Calculated properties

crystal, symmetry, system, method, remark, electron band mass [m0]
HgTe6Zn5, Cm, -2% biaxial strain in the (100) plane, r²SCAN, -, 0.10
smithsonite (ZnCO3), R-3c, +0.8% biaxial strain in the (0001) plane, r²SCAN, -, 0.67
ordered Cs0.5Rb0.5Cl, P4/mmm, -1% biaxial strain in the (001) plane, RPBE, -, 0.36
ordered LaI1.5Br1.5, P-6, -, LDA, -, 1.63
cubic LuNbO6Pb2, -, -, GGA-PBEsol, -, 0.27
ordered Sn0.75Si0.25C, Amm2, Imm2 order, GGA-PBE, -, 0.31
O6SnSrTi2, Amm2, -, TPSS, doubtful, 1.35
Bi7Cs3Se12, Cm, "+2% uniaxial strain along [100], other dimensions held", GGA-PBEsol, -, 0.20